Simulation summary

With DFT-PBEsol, we obtain for the Na$_{\mathrm{Ti}}$ defect in TiAl$_{2}$ [Cmmm, No. 65] (site fraction 1/12) a substitution energy of 2.54 eV.

Calculations on a sheet of Be2H3BO5 [P1] (3 layers) with DFT (LDA) (remark: doubtful) yield a work function Φ of 2.81 eV.

Calculations on the (010) surface of Y$_{3}$RhNi [P2$_{1}$/m, No. 11] (11.8-Å-thick slab) with hybrid DFT (HSE06) yield a DOS within ~0.2 eV of E$_{F}$ of 0.549 states/eV per atom.

Calculations on the (010) surface of LaY$_{2}$ScO$_{6}$ [Cm, No. 8] (5.6-Å-thick slab) with hybrid DFT (HSE06) yield a surface energy γ of 1.19 J/m2.

With r2SCAN+D3(BJ), we obtain for a neutral O interstitial in ScRuGa5 [P4/mmm] (28-atom cell) a DOS within ~0.4 eV of E$_{F}$ of 0.330 states/eV per atom.

With DFT-PBEsol, we obtain for CrMoF$_{6}$ [R-3, No. 148] a DOS within ~0.4 eV of E$_{F}$ of 0.119 states/eV per atom, a spin polarization P close to the Fermi level of 95.35 % and a maximum spin magnetic moment on a single atom of 2.699 μB.

Calculations on the Bi$_{\mathrm{Ca}}$ defect in CaCrF$_{6}$ [R-3, No. 148] (site fraction 1/4) with DFT-PBEsol yield a DOS within ~0.4 eV of E$_{F}$ of 0.467 states/eV per atom, a spin polarization P close to the Fermi level of 100 %, a net spin magnetization integrated over the cell of 9 μB and a maximum spin magnetic moment on a single atom of 1.913 μB.

With DFT (r2SCAN), we obtain for Y$_{3}$C$_{2}$ [R-3m, No. 166] a DOS within ~0.2 eV of E$_{F}$ of 0.262 states/eV per atom.

With DFT (LDA), we obtain for a two-dimensional crystal of NiO$_{2}$ [R-3m, No. 166] (2-layer slab) a hole effective mass (harmonic mean over directions) of 3.715 m_0.

Calculations on the (100) surface of GdAlO$_{3}$ perovskite [Pnma, No. 62] (8.0-Å-thick slab) with HSE12s yield an electron affinity χ of 2.45 eV.

Calculations on the neutral v$_{\mathrm{Mg}}$ defect (next to 3 Ir, 7 Mg and 4 Pd) in Mg$_{6}$IrPd$_{2}$ [P-3m1, No. 164] (36-atom host supercell, chemical potentials taken from the elemental phases) with MS0 (remark: doubtful: it includes the strain energy of another functional's geometry) yield an E$_{form}$ of 0.14 eV.

Calculations on Mn$_{2}$NiPd$_{9}$Ga$_{2}$ [Cm, No. 8] (close dopant pair) with MACE-MPA-0 (machine-learned potential) yield a pair binding energy (negative = bound) of 0.214 eV.

Calculations on the Au$_{\mathrm{Ag}}$ defect (5-fold site) in La$_{2}$Ag$_{3}$InAl$_{4}$ [P-4m2, No. 115] (site fraction 1/12) with DFT (r2SCAN) yield a DOS within ~0.4 eV of E$_{F}$ of 0.424 states/eV per atom.

With DFT-PBEsol, we obtain for the (110) surface of Mg$_{3}$ZrAu$_{2}$ [Pmc2$_{1}$, No. 26] (8.1-Å-thick slab) an average nearest-neighbour interatomic distance of 2.751 Å, a separation of the film's two opposite outermost atomic planes of 7.819 Å and a closest atom–atom distance of 2.551 Å.

Calculations on Ni$_{3}$B [I-42m, No. 121] with DFT (r2SCAN) yield a DOS within ~0.4 eV of E$_{F}$ of 0.796 states/eV per atom.

Calculations on the (100) surface of W2IrRh [I4/mmm] (7.7 Å film) with DFT (r2SCAN) yield a surface energy γ of 3.51 J/m2.

With hybrid DFT (HSE06), we obtain for the (010) surface of MgHgS2 [Pmc21] (14.0 Å film) a surface energy γ of 0.21 J/m2.

Calculations on the (11-20) surface of RbFeO$_{6}$I [P312, No. 149] (10.1-Å-thick slab) with hybrid DFT (HSE06) yield a computed band gap of 1.90 eV.

With HISS+SOC, we obtain for the (100) surface of CaRhSiN [P4/nmm, No. 129] (7.7-Å-thick slab) (remark: doubtful: it includes the strain energy of another functional's geometry) a surface energy γ of 1.46 J/m2.

With hybrid DFT (HSE06), we obtain for Al$_{3}$In$_{2}$GaP$_{4}$As$_{2}$ [Cm, No. 8] a mean bond length at the In site for 4-fold coordination of 2.535 Å and a mean bond length at the Al site for 4-fold coordination of 2.418 Å.

With optB86b-vdW, we obtain for the neutral N$_{\mathrm{i}}$ defect in BaTa$_{5}$O$_{8}$ [P4/m, No. 83] (supercell size: 28 atoms) a DOS within ~0.4 eV of E$_{F}$ of 0.239 states/eV per atom.

Calculations on the neutral O$_{\mathrm{i}}$ defect in MgLa$_{2}$FeO$_{6}$ [R-3, No. 148] (supercell size: 40 atoms) with BEEF-vdW yield a DOS within ~0.4 eV of E$_{F}$ of 0.312 states/eV per atom, a spin polarization P close to the Fermi level of -99.83 %, a net spin magnetization integrated over the cell of 8 μB and a maximum spin magnetic moment on a single atom of 1.742 μB.

Calculations on a two-dimensional crystal of InAsS$_{3}$ with SCAN yield an IP of 6.10 eV.

Calculations on the (110) surface of V$_{4}$Mo$_{4}$Cr [I4/mmm, No. 139] (19.2-Å-thick slab) with MACE-MPA-0 (machine-learned potential) yield a surface energy γ of 2.81 J/m2.

Calculations on the (010) surface of wurtzite-derived BeSiN$_{2}$ (8.6-Å-thick slab) with DFT-PBEsol yield a computed min. direct gap of 3.414 eV.

Calculations on the (11-20) surface of Fe$_{5}$Si [P-3m1, No. 164] (5.9-Å-thick slab) with PET-OMat-S (machine-learned potential) yield a surface energy γ of 2.35 J/m2.

Calculations on the (110) surface of WTiO$_{4}$ [Pmc2$_{1}$, No. 26] (7.2-Å-thick slab) with DFT (LDA) (remark: doubtful: the gap is so narrow that the bands may be crossed or inverted) yield a computed band gap of 0.03 eV.

Calculations on the (110) surface of inverse Heusler Mn$_{2}$CoSb (4.2-Å-thick slab) with PBEsol+SOC yield a net magnetization of 2.13 Bohr magnetons per atom.

With DFT (r2SCAN), we obtain for the (10-10) surface of Y$_{3}$PdAl$_{5}$ [P-62m, No. 189] (6.0-Å-thick slab) a DOS within ~0.2 eV of E$_{F}$ of 0.975 states/eV per atom.

Calculations on ordered ZnSe$_{0.5}$Te$_{0.125}$S$_{0.375}$ [R3m, No. 160] with hybrid DFT (HSE06) yield a ΔH$_{f}$ of -0.84 eV atom⁻¹.

Calculations on the (10-10) surface of Hf$_{2}$N [P-3m1, No. 164] (13.9-Å-thick slab) with v2-sregTM yield a DOS within ~0.2 eV of E$_{F}$ of 0.904 states/eV per atom.

Calculations on the S$_{\mathrm{As}}$ defect in ordered In$_{0.75}$Al$_{0.25}$P$_{0.5}$As$_{0.5}$ [Cmm2, No. 35] (site fraction 1/8) with DFT (r2SCAN) yield a lattice parameter a of 8.307 Å, a unit cell dimension b of 8.341 Å, a cell parameter along the c axis of 5.917 Å, an average distance from the dopant site to its 4 nearest neighbors of 2.600 Å and a change in cell volume per atom of 0.253 %.